DFT results

- gaseous Ir(CNMe), name: (methyl isocyanide)iridium: ωB97X-D3(BJ) net Hirshfeld charge on the Ir atom -0.08 e, Hirshfeld charge on the methyl isocyanide ligand 0.08 e, Ir Hirshfeld spin population 1.02, Hirshfeld spin population on the methyl isocyanide ligand -0.03
- the reaction cyclo[C(C(C)(CH2))CCHC(CH3)(O)CHCH]* + O* → cyclo[C(C(C)(CH2))CCC(CH3)(O)CHCH]* + OH* on Ru(10-11): harmonic transition-state theory on rev-vdW-DF2 (remark: this method missed its lab check on barriers; the barrier may be too low, as DFT didn't follow the whole path) log10 of the forward rate coefficient in s⁻¹ per surface site at 200 °C, for unit coverages of the reactants -3.1, log10 of the forward rate coefficient in s⁻¹ per surface site at 300 °C, for unit coverages of the reactants -0.2, log10 of the forward rate coefficient in s⁻¹ per surface site at 400 °C, for unit coverages of the reactants 1.8, log10 of the reverse rate coefficient in s⁻¹ per surface site at 300 °C, for unit coverages of the reacting species 3.5
- a-InGaZnO₄, O atom (bonded to 2 In and 1 Ga; 3.03 Å from the defect) at an O vacancy (charge +2; the missing O was bonded to 2 In and 2 Ga; nearest metals Ga at 2.2 Å, In at 2.3 Å, Ga at 2.3 Å, In at 2.7 Å and Zn at 3.0 Å): HSE06 on r2SCAN geometries (remark: such values missed their lab check; a learned potential made the glass; includes a lasting rearrangement of the glass) C_Q (e²qQ/h) of ¹⁷O 4.59 MHz
- gas-phase dissociation Ti(vinyl)Cl3⁺ (rearranged) → Ti(vinyl)Cl2⁺ + Cl: ωB97M-V//ωB97X-D3(BJ) (remark: not checked against measurements; unsure, as CCSD(T) disagrees) dissociation energy at 0 K 3.05 eV
- V_O in a-In-Zn-O (In:Zn = 1:3), 153-atom model no. 7: HSE06 + transition-state theory with r2SCAN prefactors (remark: a learned potential made the glass; not checked against measurements; corrected for the glass's own relaxation) activation energy of diffusion for the defect in the +2 charge state, 100–400 °C 1.22 eV, log10 of the diffusion pre-exponential factor D0 in cm²/s, charge state +2, 100 to 400 °C -2.0
- α-cristobalite SiO2(101) with 4.9 single silanols per nm², surface O atom (bonded to Si, and to Sn of the adsorbate; 0.4 Å below the adsorbate-free surface's top heavy atom) beside the adsorbed product of the step O-Sn(NMe2)3* + H → O-Sn(NMe2)2(NMeCH2)* + H2 (earlier: Sn(NMe2)4 binds at O-H and loses NMe2 as HNMe2), coverage 0.61 per nm²: HSE06 ΔSCF on r2SCAN+rVV10 geometries (remark: its lab check passed, but had no case like this; the product may have lower forms) O 1s XPS peak position on a binding-energy scale zeroed at the adsorbate-free surface's vacuum level and calibrated with one measured line 537.04 eV, oxygen 1s core-electron binding energy shift (ΔCEBE) from the same level in the substrate -0.91 eV
- bare CoSi2(111), ending in a Si-Co-Si trilayer, surface Co atom (bonded to 7 Si, and to Si of the adsorbate; 0.6 Å below the adsorbate-free surface's top heavy atom) beside intact adsorbed SiH2, coverage 0.91 per nm²: r2SCAN ΔSCF on r2SCAN+rVV10 geometries (remark: its lab check passed, but had no case like this; its calibration, in a metal, may not carry over) binding energy Eb of the cobalt 2p3/2 level with respect to the Fermi energy after calibration to one experimental line 778.44 eV
- Si₀.₇₅Ge₀.₂₅(001) 2×1 surface with spectator H adatoms away from the reaction site, its in-plane lattice fixed to that of Si (−1.0% strain), reaction Si2H6(g) → SiH3* + SiH3* (dissociative adsorption) at the two atoms of one dimer (bare Si and bare Si), periodic surface cell, 2.36 nm²: transition-state theory on RPBE//r2SCAN+rVV10 (remark: r2SCAN+rVV10 missed its lab check on barriers; one random arrangement of the alloy) log10(rate/s⁻¹) per free site from the gas at 1 Torr, 400 °C -3.5, log10(rate/s⁻¹) per free site from the gas at 1 Torr, 600 °C -2.2, log10(rate/s⁻¹) per free site from the gas at 1 Torr, 800 °C -1.3, log10(rate/s⁻¹) per free site from the gas at 1 Torr, 1000 °C -0.7
- amorphous oxide with a metal composition of In:Ga:Zn = 10:1:1, O atom (bonded to 3 In and 1 Zn; 3.33 Å from the defect) at interstitial H (charge -1; as H on metal; nearest metals In at 1.9 Å, In at 2.3 Å, In at 2.9 Å, Ga at 3.1 Å and Ga at 3.4 Å): r2SCAN meta-GGA (remark: not checked against measurements; a learned potential made the glass; usually not the lowest form at this charge; without the cell's charged background, about 0.2 eV higher per unit of positive charge; with the core hole its sign may differ) initial-state chemical shift of the O 1s binding energy from its mean in the defect-free film 0.10 eV, O 1s binding energy shift without final-state effects, relative to the same atom in the absence of the defect 0.04 eV
- an extra Al atom in amorphous silicon oxycarbide with 9% C and no H, charge +3, Fermi level at mid-gap, mean over cells' lowest sites: r2SCAN meta-GGA (remark: not checked against measurements; the glass is a bond-switching model) solution energy with bulk aluminum as the reference state 3.14 eV, solution energy (atomic Al reference) -0.45 eV
- clean (110) surface of molybdenum, reaction MoO2Cl2 → MoOCl2* + O* at a full inhibitor layer of thiophene (bound by thiophene → C4H4S*; 2.6 per nm²), simulation cell cross-section 1.54 nm²: rev-vdW-DF2//r2SCAN+rVV10 (remark: not checked against measurements) TS energy relative to separated reactants -1.11 eV, activation energy Ea referenced to the adsorbed state 0.78 eV, ETS(inhibited) − ETS(uninhibited), each at its best site 3.54 eV, adsorbed-product state energy with respect to the isolated reactants -1.14 eV
- gaseous Nb(OH), name: hydroxoniobium: r2SCAN-D4//ωB97X-D3(BJ) (remark: the triplet is spin-contaminated, so the true gap may differ much) triplet energy relative to the quintet (without ZPE) 0.78 eV